Within r2SCAN, monoclinic Ba₂PdAu₂ (space group C2/m) is found to have a partial DOS of Ba 5d states at EF per eV and Ba atom of 0.55, a partial DOS of Pd 4d states at EF per eV and Pd atom of 0.16 and a partial DOS of Au 5d states at EF per eV and Au atom of 0.051.
Ba4AuN (space group Cmcm) was studied in r2SCAN, where its partial DOS of Ba 5d states at EF per eV and Ba atom equals 0.59, its partial DOS of Au 5d states at EF per eV and Au atom equals 0.025 and its partial DOS of N 2p states at EF per eV and N atom equals 0.11.
Within r2SCAN, tetragonal LaIr₄Ge₆ (space group I4̄2m) is found to have a partial DOS of La 5d states at EF per eV and La atom of 0.22, a partial DOS of La 4f states at EF per eV and La atom of 0.056, a partial DOS of Ir 5d states at EF per eV and Ir atom of 0.17, a partial DOS of Ge 4s states at EF per eV and Ge atom of 0.023 and a partial DOS of Ge 4p states at EF per eV and Ge atom of 0.17.
orthorhombic Eu₂CdAs₂ (space group Cmc2₁) was studied in r²SCAN+rVV10, where its partial DOS of Eu 5d states at EF per eV and Eu atom equals 0.039, its partial DOS of Eu 4f states at EF per eV and Eu atom equals 0.18, its partial DOS of Cd 4d states at EF per eV and Cd atom equals 0.001, its partial DOS of As 4s states at EF per eV and As atom equals 0.001 and its partial DOS of As 4p states at EF per eV and As atom equals 0.018.
La2Pd9Bi (space group P4/mmm) was studied in r2SCAN, where its partial DOS of La 5d states at EF per eV and La atom equals 0.24, its partial DOS of La 4f states at EF per eV and La atom equals 0.033, its partial DOS of Pd 4d states at EF per eV and Pd atom equals 0.11, its partial DOS of Bi 6s states at EF per eV and Bi atom equals 0.020 and its partial DOS of Bi 6p states at EF per eV and Bi atom equals 0.50.
Within r2SCAN, monoclinic La₂ZnGa₂ (space group C2/m) is found to have a partial DOS of La 5d states at EF per eV and La atom of 0.79, a partial DOS of La 4f states at EF per eV and La atom of 0.078, a partial DOS of Zn 3d states at EF per eV and Zn atom of 0.011, a partial DOS of Ga 4s states at EF per eV and Ga atom of 0.021 and a partial DOS of Ga 4p states at EF per eV and Ga atom of 0.37.
Within r2SCAN, Mg5Zn4Ga (space group P4/mmm) is found to have a partial DOS of Zn 3d states at EF per eV and Zn atom of 0.004, a partial DOS of Ga 4s states at EF per eV and Ga atom of 0.093 and a partial DOS of Ga 4p states at EF per eV and Ga atom of 0.39.
rhombohedral Y₅S₄ (space group R3̄m) was studied in r2SCAN, where its partial DOS of Y 4d states at EF per eV and Y atom equals 0.79 and its partial DOS of S 3p states at EF per eV and S atom equals 0.078.
Within r2SCAN, cubic VCrFeSi (space group F4̄3m) is found to have a partial DOS of V 3d states at EF per eV and V atom of 0.17, a partial DOS of Cr 3d states at EF per eV and Cr atom of 0.97, a partial DOS of Fe 3d states at EF per eV and Fe atom of 0.74 and a partial DOS of Si 3p states at EF per eV and Si atom of 0.023.
Within r2SCAN, monoclinic Y₄Pd₂O (space group P2₁/m) is found to have a partial DOS of Y 4d states at EF per eV and Y atom of 1.02, a partial DOS of Pd 4d states at EF per eV and Pd atom of 0.11 and a partial DOS of O 2p states at EF per eV and O atom of 0.041.
monoclinic Ca₂AuAs₂ (space group C2/m) was studied in r2SCAN, where its partial DOS of Ca 3d states at EF per eV and Ca atom equals 0.027, its partial DOS of Au 5d states at EF per eV and Au atom equals 0.016, its partial DOS of As 4s states at EF per eV and As atom equals 0.013 and its partial DOS of As 4p states at EF per eV and As atom equals 0.048.
Within r2SCAN, ZrTi3Zn4 (space group P4/mmm) is found to have a partial DOS of Zr 4d states at EF per eV and Zr atom of 0.33, a partial DOS of Ti 3d states at EF per eV and Ti atom of 0.38 and a partial DOS of Zn 3d states at EF per eV and Zn atom of 0.006.
Within r2SCAN, cubic Gd₄Ru₆O₁₉ (space group I23) is found to have a partial DOS of Gd 5d states at EF per eV and Gd atom of 0.023, a partial DOS of Gd 4f states at EF per eV and Gd atom of 0.008, a partial DOS of Ru 4d states at EF per eV and Ru atom of 0.67 and a partial DOS of O 2p states at EF per eV and O atom of 0.071.
trigonal Ca₂Zn₆Sn (space group P3̄m1) was studied in r2SCAN, where its partial DOS of Ca 3d states at EF per eV and Ca atom equals 0.44, its partial DOS of Zn 3d states at EF per eV and Zn atom equals 0.006, its partial DOS of Sn 5s states at EF per eV and Sn atom equals 0.029 and its partial DOS of Sn 5p states at EF per eV and Sn atom equals 0.27.
Within r2SCAN, orthorhombic Ca₃Cu₄Si₄ (space group Immm) is found to have a partial DOS of Ca 3d states at EF per eV and Ca atom of 0.38, a partial DOS of Cu 3d states at EF per eV and Cu atom of 0.18 and a partial DOS of Si 3p states at EF per eV and Si atom of 0.65.
Sc3Fe4Si4 (space group Immm) was studied in r2SCAN, where its partial DOS of Sc 3d states at EF per eV and Sc atom equals 0.69, its partial DOS of Fe 3d states at EF per eV and Fe atom equals 0.87 and its partial DOS of Si 3p states at EF per eV and Si atom equals 0.16.